Simulation summary

Crystal, Space group, System, Method, Remark, Result
SiH4 adsorbed on Nb-precovered (16.9 nm⁻²) Si-terminated NbSi2(10-12), -, 1.53 nm² surface supercell, rev-vdW-DF2, the surface itself rearranges; the layer rearranges into a lower form than its reference; an adsorbed state may be short-lived; it may split as it lands; the layer is metastable, shortest bond from adsorbate Si to surface Nb 2.54 Å; shortest bond from adsorbate H to surface Nb 2.00 Å; longest Si-H bond length within the adsorbate 1.84 Å
the reaction SiH3I* → SiH3* + I* on Ni/Si-terminated NiSi(010) (axes b < a < c), -, -, RPBE//rev-vdW-DF2, it probably has a faster way to split, activation barrier from the adsorbed reactant 0.05 eV; energy of the transition state relative to the gas-phase reactant -0.19 eV
Mg segregated to the coincidence interface between Mo(110) and body-centered cubic Ta(110), -, "solute coverage 1 atom per 0.63 nm², 9:8 coincidence cell, 19.5° rotation, Ta strained 1.1% and 1.1%", RPBE, "the same calculation in r2SCAN missed its lab check; an idealized interface, with no sites tried inside the Ta; an atom of the conductor has entered the other material", Rice-Wang change in the work of separation per solute atom (negative if embrittling) (solute on the Ta fracture surface) -1.22 eV
reaction Ru(CH3C(O)CHC(CH2)O)(acac)* → Ru(acac)* + CH3C(O)CHC(CH2)O* on Al/Ru-terminated RuAl(110), -, acac: acetylacetonate, rev-vdW-DF2, this method puts whole depositions too far uphill, reaction energy (each species adsorbed separately) -0.45 eV
4H-silicon carbide, -, "Cl-As pair (ClC–AsSi), C(h) and Si(h) sites, total moment 0 μB at q = +2 and 1 μB at q = +1, metastable geometry at q = +2", r2SCAN, depends on the cell's size; such values missed their lab check, "relaxation energy (charge +2, from the geometry of charge +1) 0.64 eV; Huang Rhys factor (charge +2, from the geometry of charge +1) 11; effective phonon energy (charge +2, along the +2/+1 configuration coordinate) 52 meV; relaxation energy (charge +1, from the geometry of charge +2) 0.32 eV; Huang Rhys factor (charge +1, from the geometry of charge +2) 6.1; effective phonon energy (charge +1, along the +2/+1 configuration coordinate) 43 meV"
"initially bare anatase TiO2(001), after adsorbing 7.0 HCl per nm²", -, "reaction HCl(g) → HCl(surface, split or whole), 1.28 nm² cell", r²SCAN+rVV10, "not checked against measurements; a rebuilt layer, which a real surface needn't reach; the starting surface has a lower form", mean reaction energy (from zero up to this coverage) -1.29 eV; mean reaction energy (from 5.5 per nm² up to this coverage) -0.40 eV
"Ir(acac)(CO)2(a) → Ir(CO)2(a) + acac(a) on O-covered Ir(111), 7.4 O per nm²", -, "1.61 nm² cell, acac: acetylacetonate", harmonic transition-state theory on rev-vdW-DF2, "this method missed its lab check on clean surfaces' barriers; the barrier may be far too high, as the path may not begin at the reactant's lowest pose; DFT didn't follow the whole path; may be too fast, as any rise to the separated fragments isn't counted", "log10 of the forward rate constant in s⁻¹ (200 °C) -3.3; log10 of the forward rate constant in s⁻¹ (300 °C) -0.4; log10 of the forward rate constant in s⁻¹ (400 °C) 1.6; log10 of the reaction probability per collision from the gas (300 °C, if the layer doesn't block it) -3.5"
WS2, P63/mmc, "2H polytype, in tension along [2-1-10], other stresses relaxed", rev-vdW-DF2, the structure may change to another form before the highest stress, true tensile stress (at 15.3% tensile strain) 18.4 GPa; true tensile stress (at 15.6% tensile strain) 18.1 GPa; true tensile stress (at 15.9% tensile strain) 18.5 GPa; true tensile stress (at 16.2% tensile strain) 18.4 GPa; true tensile stress (at 17.5% tensile strain) 18.7 GPa; true tensile stress (at 20% tensile strain) 19.3 GPa
amorphous In-Ga-Zn-O (In:Ga:Zn = 3:1:1), -, "O atom (bonded to 2 In and 1 Ga; 3.16 Å from the defect) at an O vacancy holding one H (charge -1; as H on metal; the missing O was bonded to 3 In and 1 Zn; nearest metals In at 2.0 Å, Zn at 2.2 Å, In at 2.3 Å, In at 2.3 Å and Ga at 3.0 Å)", LAK on r²SCAN geometries, "such values missed their lab check; a learned potential made the glass; it may ionize in a larger cell; metals trap two of the electrons, and in HSE06 such forms are almost never as stable as charge +1; includes a lasting rearrangement of the glass", quadrupole coupling C_Q of ¹⁷O 3.85 MHz
reaction ZrHCp2Cl* → ZrCp2Cl* + H* on Al-terminated D023-ZrAl3(110), -, -, rev-vdW-DF2, this method missed its lab check; an earlier saddle may be higher, activation barrier from the adsorbed reactant 0.67 eV
amorphous In-Ga-Zn-O (In:Ga:Zn = 4:1:1), -, "O atom (bonded to 3 In and 1 Zn; 2.77 Å from the defect) at an O vacancy (charge +2; the missing O was bonded to 2 In, 1 Ga and 1 Zn; nearest metals Zn at 2.2 Å, Ga at 2.3 Å, In at 2.5 Å, In at 2.5 Å and Ga at 3.2 Å)", LAK on r²SCAN geometries, such values missed their lab check; a learned potential made the glass; includes a lasting rearrangement of the glass, quadrupole coupling C_Q of ¹⁷O 3.33 MHz
α-quartz silica, P3_221, "vacancy-S pair (VSi–SO), charge +1, spin 1/2, about C1 symmetry, nucleus: O with 1 S at 1.59 Å and 1 Si at 1.66 Å, 1.59 Å from the atom with the most spin", HSE06, this charge is never the stable one, principal ¹⁷O hyperfine value (smallest in size) 8.51 MHz; principal ¹⁷O hyperfine value (middle in size) 9.14 MHz; principal ¹⁷O hyperfine value (largest in size) -24.0 MHz; core-polarization part of the isotropic ¹⁷O hyperfine coupling 7.58 MHz
Si–Si bond scission by OH⁻ in water for the silicon model cluster SiH(SiH3)2–SiH3, -, "6 additional explicit water molecules, 1 M etchant, associative mechanism", PBE0-D3(BJ)/SMD//B3LYP-D4, this method missed its lab check, "Gibbs energy of the reactant complex relative to the separated reactants (25 °C) 29.3 kJ/mol; Gibbs energy of the first transition state relative to the separated reactants (Si-O forms, 25 °C) 53.4 kJ/mol; Gibbs energy of the first intermediate relative to the separated reactants (adduct, 25 °C) 33.6 kJ/mol; Gibbs energy of the second transition state relative to the separated reactants (Si-Si breaks, 25 °C) 64.3 kJ/mol; Gibbs energy of the second intermediate relative to the separated reactants (with the bond broken and a new group on the center, 25 °C) 51.8 kJ/mol; Gibbs energy of the third transition state relative to the separated reactants (H transfer, 25 °C) 49.3 kJ/mol"
vapor-phase conversion of Rh(CH2CHCH2)(CO)2 into RhH(CH2CHCH2)F(CO)2 via HF oxidative addition, -, -, transition-state theory with Eckart tunneling on CCSD(T)//ωB97X-D3(BJ), "the same calculation in ωB97M-V missed its lab check on rates; may be far slower at low pressure; its basis overbinds saddles with such heavy atoms, so the barrier is probably too low", "log10 of the rate constant in cm³ molecule⁻¹ s⁻¹ (100 °C, high-pressure limit) -35.2; log10 of the rate constant in cm³ molecule⁻¹ s⁻¹ (200 °C, high-pressure limit) -30.5; log10 of the rate constant in cm³ molecule⁻¹ s⁻¹ (300 °C, high-pressure limit) -27.4; log10 of the rate constant in cm³ molecule⁻¹ s⁻¹ (400 °C, high-pressure limit) -25.2"
"a-SiOₓ (x = 1.5, Si44O66 model)", -, "reaction Si-O + NH3 → Si-NH2 + H-O of one molecule with one Si-O bond, for a single 1.63 Å bond selected for its low transition-state energy, attacked Si coordinated by 3 O and 1 Si, leaving O by 2 Si, Si–O–Si angle 157°", rev-vdW-DF2 on r²SCAN+rVV10 geometries, "barely checked against measurements; the glass is a bond-switching model; probably about 0.2 eV too low, to judge by coupled cluster on molecules; the highest of 2 saddles; a higher saddle may lie on the way", transition-state energy (relative to the free gas and the empty glass) 0.84 eV; activation barrier (from the molecule's lowest state beside the bond) 1.11 eV
the reaction AlH(CH3)2* → Al(CH3)2* + H* on Al-terminated Al3Ti(110) precovered with 8.6 Br per nm², -, 1.4 nm² cell, optB88-vdW//rev-vdW-DF2, "the same calculation in rev-vdW-DF2 missed its lab check on clean surfaces' barriers; the layer has a lower arrangement that the search missed; the surface itself rearranges; counts from the reactant's rearranged layer; may include a further rebuilding of the surface; a lower path, on which other bonds change too, may exist; any barrier to entering the layer is left out", energy of the transition state relative to the gas-phase reactant -0.61 eV
ferroelectric lithium tantalate, -, substitutional P on the Ta site (PTa), DD-RSH-CAM, -, lowest stable charge -2 e
rock-salt magnesium oxide, -, "Mg monovacancy (VMg), total magnetic moment 3 μB for q = +1 and 2 μB for q = 0", HISS, "the carrier changes its orbital on the way; such barriers missed their lab check, and real ones can be far lower", Marcus capture barrier (hole capture at charge 0) 0.05 eV
"aqueous conversion of [Pb(C6H5O2)(H2O)2]⁺ (distorted seesaw, singlet, ligand bound by 1 phenolic O and 1 phenolic OH, protonated at coordinated phenolic O) to [Pb(C6H5O2)(H2O)4]⁺ (square pyramidal, singlet, ligand bound by 1 phenolic O, protonated at phenolic O)", -, "balanced by liquid water; ligand, in any protonation state: catecholate", LC-ωPBE-D3(BJ)/SMD//B3LYP-D4 with no outer waters, not checked against measurements, standard Gibbs energy change at 25 °C 26.8 kJ/mol
hydroxylated α-Al2O3(0001) surface with 15.3 bridging OH groups per nm², -, "band of the O-H stretch of weakly hydrogen-bonded OH bonded to two Al (one mode per cell) at the reacting site after the step O-MoCl4* + H2O → O-MoCl3(OH)* + HCl (earlier: MoCl5 binds at O-H and loses Cl as HCl), 1.4 nm² supercell", r²SCAN+rVV10, not checked against measurements; the product may have lower forms, "infrared intensity (per cell, field normal to the surface) 64 km/mol"
bare Ni(111) substrate, -, "ordered monolayer of the phosphonic acid C12H27O3P (R-PO(OH)2 → RPO3H* + ½ H2, R = dodecyl), 3.21 molecules/nm², 1 per cell", optB88-vdW on rev-vdW-DF2 geometries, not checked against measurements, "reaction energy per molecule (from the uncoated surface and the gas, negative if favourable) -2.89 eV"
amorphous phase of GeS2, -, "reaction Ge-S + H2S → Ge-SH + H-S of one molecule with one Ge-S bond, representative scissile bond of 2.21 Å, attacked Ge center 4-fold coordinated by S, departing S 2-fold by Ge with a bond angle of 98°", r²SCAN+rVV10, "barely checked against measurements; a learned potential made the glass; probably about 0.2 eV too low, to judge by coupled cluster on molecules", transition-state energy (relative to the free gas and the empty glass) 1.36 eV; activation barrier (from the molecule's lowest state beside the bond) 1.04 eV
bare hexagonal La2O3(0001), -, "C atom (bonded to 3 H and C) of intact adsorbed EtSH, coverage 0.83 per nm²", r²SCAN+rVV10, "at best metastable, as a reacted form is lower", bond length C-H 1.09 Å; bond length C-C 1.52 Å; height above the adsorbate-free surface's top heavy atom 3.0 Å
CHC* → C2* + H* on Al-precovered Al/Rh-terminated RhAl(110) (15.8 Al/nm²), -, 1.01 nm² surface supercell, harmonic transition-state theory on r²SCAN+rVV10//rev-vdW-DF2, the same calculation in rev-vdW-DF2 missed its lab check on clean surfaces' barriers; the surface itself rearranges, "log10 of the backward rate constant in s⁻¹ (300 °C, per site at unit coverages) 7.7"
AlN(0001) with 3/4 ML of F (1 ML = one per top-layer Al atom), -, "surface Al atom (bonded to F and 3 N; 1.7 Å below the adsorbate-free surface's top heavy atom; one of 3 alike) beside intact adsorbed AlMe3, areal coverage of 1.00 per square nanometer", HSE06 ΔSCF on r²SCAN+rVV10 geometries, "its lab check passed, but had no case like this; the slab has an unscreened polarization field; the slab's own field lowers the top's lines by roughly 0.55 eV against the substrate's; its calibration, in a metal, may not carry over; a bond of the surface opens", "core-level Al 2p3/2 binding energy (from the vacuum level of the adsorbate-free surface, calibrated to one measured line) 79.75 eV"
the first transition state in the aqueous cleavage of the Al-O bond of [Al(OH)3-OSi(OH)3]⁻ (a cluster model of a silicate of Al) by HF2⁻, -, "3 further explicit waters, etchant at 1 mol/L, a path on which the metal first binds the new group; at this point: Al-F forms and H transfer", ωB97M-V/SMD//B3LYP-D4, continuum solvation is poor at so high a charge, Al-O Wiberg bond order (bond to the leaving group) 0.54; intrinsic atomic orbital charge on the central Al 1.45 e; intrinsic atomic orbital charge on the leaving O -1.07 e; Al-F Wiberg bond order (forming bond) 0.22
tetragonal lead titanate, P4mm, Li at an interstitial site (Li_i), DD-RSH-CAM, -, "distance from the Li atom to its nearest neighbour, O (charge +1) 1.92 Å"
amorphous In-Ga-Zn oxide (In:Ga:Zn = 1:1:4), -, "O atom (bonded to 1 In and 3 Zn; 2.68 Å from the defect) at an O vacancy holding two H (charge 0; as two H on metals; the missing O was bonded to 1 In, 1 Ga and 2 Zn; nearest metals Ga at 1.8 Å, Zn at 2.1 Å, In at 2.4 Å, Zn at 2.6 Å and Ga at 3.3 Å)", HSE06 on r²SCAN geometries, such values missed their lab check; a learned potential made the glass, quadrupole coupling C_Q of ¹⁷O -1.61 MHz
2H-molybdenum disulfide, -, "F-C pair (FS–CS), 2H polytype, at the measured lattice, charge 0, C3v symmetry, atom: the defect's C, with 3 Mo and 1 F as neighbours", r2SCAN, -, "single-atom (Einstein) wavenumber (stiffest axis, with all other atoms held) 613 cm-1; single-atom (Einstein) wavenumber (middle axis, with all other atoms held) 606 cm-1; single-atom (Einstein) wavenumber (softest axis, with all other atoms held) 601 cm-1"
MgF2 (110), -, "reaction Mg* + 2 F* + C2H6(g) → Mg vacancy + MgF(C2H5)(g) + HF(g) at a top Mg atom (originally bonded to 5 F), surface unit cell of 1.58 nm²", RPBE//r²SCAN+rVV10, r2SCAN+rVV10 missed its lab check on which materials etch, overall reaction energy per atom removed 6.46 eV
CH2NH adsorbed on Al-terminated NiAl(100), -, -, rev-vdW-DF2, this method missed its lab check on binding energies, harmonic free energy of adsorption at 10 Pa (200 °C) -1.49 eV; harmonic free energy of adsorption at 10 Pa (300 °C) -1.21 eV; harmonic free energy of adsorption at 10 Pa (400 °C) -0.94 eV
ordered Hf0.5Zr0.5O2, Pc, "Ta-C pair (TaHf–CO), alloy with ordered site occupancies, energetically preferred defect structure taken separately for each charge", DD-r²SCAN, not checked against measurements, "relaxation volume (charge +3, Fermi level at the valence band top) 4.0 Å³; relaxation volume (charge +3, Fermi level at the conduction band bottom) 10.5 Å³; slope of the formation energy with tensile biaxial strain in the (001) plane (charge +3, Fermi level at the valence band top) -92 meV/%; slope of the formation energy with tensile strain under uniaxial stress along [100] (charge +3, Fermi level at the valence band top) -47 meV/%"